First-principles data

When a (11-20)-oriented ordered CdS0.5Te0.5 surface (R3m) (6.5 Å thick film) is calculated with hybrid DFT (HSE06), the computed bandgap energy is 2.36 eV.

We ran hybrid DFT (HSE06) on a (110)-oriented SrCaSn surface (F-43m) (8.2 Å thick film) and found that its computed bandgap energy is 0.39 eV.

When a 2D sheet of ordered WS0.5Te1.5 (Pm) (1 ML) is calculated with rev-vdW-DF2, the computed bandgap energy is 0.00 eV.

Experiment gives bulk Co2Si (Pnma) a band gap of 0 eV (metallic, no gap). We ran hybrid DFT (HSE06) on the (110) surface of Co2Si (Pnma) (8.8 Å film) and found that its computed bandgap energy is 0.00 eV.